DFT results

1. GaN/Si3N4 heterostructure formed on the polar surfaces of GaN, mean line of the regular Ga atoms inside the GaN in a stack: PBEsol on HSE06 geometries (remark: one small model of the interface) site-to-site standard deviation of the initial-state Ga 2p binding energy shift 0.06 eV